PtRuZr₆ (No. 139); r²SCAN; unscreened plasma frequency 3.80 eV; rms band velocity at the Fermi level 3.35 ×10⁵ m/s; figure of merit ρ0λ 12.3 ×10⁻¹⁶ Ω m²; lowest plasma frequency ωp 3.05 eV; largest principal plasma frequency 4.13 eV; best-axis ρλ 10.6 ×10⁻¹⁶ Ω m²
AuNi₄Zr (No. 216); r²SCAN; interband ε2 at 0.5 eV 51; interband ε2 at 0.75 eV 74; interband ε2 at 1 eV 60; interband ε2 at 1.25 eV 50; interband ε2 at 1.5 eV 40; interband ε2 at 2 eV 23
ordered Hg₀.₇₅Cd₀.₂₅Cl₂ (No. 166); HSE; calculated bandgap 3.41 eV
Y2SnI2 (P-3m1); r2SCAN+rVV10; Vzz(Y) 0.44 ×10²¹ V/m²; η of the EFG at Y 0.00; Vzz(Sn) -0.28 ×10²¹ V/m²; η of the EFG at Sn 0.00; Vzz(I) -2.32 ×10²¹ V/m²; η of the EFG at I 0.00
D022 Ni₃Ta (No. 139); r²SCAN; B0 244 GPa
MnScLaGe₂ (No. 119); r²SCAN; logarithmic volume derivative of the magnetic moment 0.38; bulk modulus −V(∂P/∂V) 76.8 GPa
BaNiGa3 (Cmcm); r²SCAN; B0 59 GPa
protoenstatite (magnesium metasilicate); r²SCAN; enthalpy of formation -3.06 eV per atom; vs expt.: formation enthalpy = -3087.9 kJ/mol for Mg2Si2O6 (protoenstatite, 298 K)
MnBa₂S₃F₂ (No. 62); r²SCAN; effective mass of electrons along the crystallographic a axis 4.3 mₑ; effective electron mass in the c direction 26 mₑ
Cu₂Pt₇La₃ (No. 166); r²SCAN; volume per atom 18.7 Å³ per atom
RhMn₂ (No. 63); r²SCAN; σ_abs/V for a small spherical nanoparticle in water at λ = 400–700 nm 9.8 μm²/μm³; σ_abs/V for a small spherical nanoparticle in water at λ = 700–1350 nm 3.3 μm²/μm³
AuPdSr₂As₂ (No. 187); r²SCAN; enthalpy of formation -1.08 eV per atom
Pd₂La₂GeAs (No. 187); r²SCAN; L* (CIELAB colour) 67; a* value 8; yellowness (b*) 1; chroma in the CIE L*a*b* colour space 8
PbCs₂As₂S₆ (No. 164); r2SCAN+rVV10; avg. Bader vol. (Cs) 36.3 Å3; avg. Bader vol. (Pb) 19.7 Å3; avg. Bader vol. (As) 21.8 Å3; avg. Bader vol. (S) 30.7 Å3
Pt2SnSi2 (P63/mmc); r²SCAN; nearest-neighbour Pt–Si distance 2.39 angstrom; nearest-neighbour Pt–Sn distance 2.78 angstrom
chromium(III) metaphosphate (CrP₃O₉) (No. 9); r2SCAN+U shifted to the HSE06 gap; photon energy at which the direct absorption coefficient reaches 1 μm⁻¹ 5.38 eV; calculated blueshift of the absorption onset from the bandgap 0.18 eV; photon energy at which the direct absorption coefficient reaches 10 μm⁻¹ 6.49 eV; optical absorption coefficient for vertical transitions at a wavelength of 589 nm 0.00 per μm; limiting efficiency of a 0.5-micrometre-thick solar cell based on the direct absorption spectrum 0.0 %